Crystal  Space group  System  Method  Remark  Result
polar orthorhombic HfO2  Pca21  complex formed by F at the O position and an O vacancy, global-minimum configuration found for each charge state  HSE06  the supercell may bias an open shell's anisotropy; not checked against measurements  ΔEf (q = 0) at a hydrostatic volume change ΔV/V0 = -1.5% -18 meV; ΔEf (q = 0) at a hydrostatic volume change ΔV/V0 = +1.5% 12 meV; strain-induced shift in formation energy under -2% in-plane biaxial strain on (001), charge state q = 0 -55 meV; strain-induced shift in formation energy under +2% in-plane biaxial strain on (001), charge state q = 0 0 meV; formation energy change ΔE_form of the defect in charge state 0 (uniaxial stress ∥ [100], -1% strain) -14 meV; formation energy change ΔE_form of the defect in charge state 0 (uniaxial stress ∥ [100], +1% strain) 8 meV
4H-SiC  -  complex formed by N at the C position and an interstitial F atom, global-minimum configuration found for each charge state  HSE06  the pair may not be bound; not checked against measurements  E_f(strained) − E_f(unstrained) for q = +2 at EF = E_VBM, hydrostatic ΔV/V0 = -1.5% 156 meV; E_f(strained) − E_f(unstrained) for q = +2 at EF = E_VBM, hydrostatic ΔV/V0 = +1.5% -151 meV; E_form(ε_biax = -2%) − E_form(ε_biax = 0), (001) plane, q = +2, EF = EV 189 meV; E_form(ε_biax = +2%) − E_form(ε_biax = 0), (001) plane, q = +2, EF = EV 141 meV; formation energy at -1% strain under [100] uniaxial stress relative to the unstrained crystal, charge state +2, energetically most favourable orientation, Fermi level at the valence band maximum 138 meV; formation energy at +1% strain under [100] uniaxial stress relative to the unstrained crystal, charge state +2, energetically most favourable orientation, Fermi level at the valence band maximum 62 meV